{"compound": "MgPdPt6", "space_group": "Fm-3m, No. 225", "system": "neutral V(Pt), 32 atoms/cell", "method": "PBEsol", "density of states within about 0.4 eV of the Fermi level [states/eV per atom]": 1.010}
{"compound": "Se6SnTaTi", "space_group": "P3m1, No. 156", "system": "Al(Sn), substituted fraction x = 1/4", "method": "HSEsol", "density of states within about 0.4 eV of the Fermi level [states/eV per atom]": 0.258}
{"compound": "Se8SnTaTi2", "space_group": "P3m1, No. 156", "system": "neutral V(Se) (site 5 of 8), 36 atoms/cell", "method": "r²SCAN", "density of states within about 0.4 eV of the Fermi level [states/eV per atom]": 0.319}
{"compound": "Ca5Y3S8", "space_group": "R-3m", "method": "HSEsol", "density of states within about 0.4 eV of the Fermi level [states/eV per atom]": 0.231}
{"compound": "gamma-Ti3O5", "space_group": "C2/c", "system": "Cu substituting for Ti (site 2 of 2), 1 in 12", "method": "GFN1-xTB (tight binding)", "density of states within about 0.4 eV of the Fermi level [states/eV per atom]": 1.105}
{"compound": "Al2LaSi2", "space_group": "I4/mmm, No. 139", "method": "PBEsol", "density of states within about 0.4 eV of the Fermi level [states/eV per atom]": 0.526}
{"compound": "ordered Hf0.375Zr0.625N", "space_group": "R-3m, No. 166", "system": "Bi(Zr) (site 3 of 3), substituted fraction x = 1/10", "method": "r²SCAN+SOC", "density of states within about 0.4 eV of the Fermi level [states/eV per atom]": 0.324}
{"compound": "ordered Ge1.5Si5.5C", "space_group": "P1, No. 1", "system": "neutral V(Si) (site 6 of 11), 32 atoms/cell", "method": "HSE06", "density of states within about 0.4 eV of the Fermi level [states/eV per atom]": 0.107}